Computed values

We ran r2SCAN on rhombohedral Gd6MoO12 in No. 148 and found that its ΔEf is -3.45 eV/atom.
When a random alloy of Cu2Hg0.75Fe0.25GeS4 in I-42m is calculated with r2SCAN, the ΔEf is -0.40 eV/atom.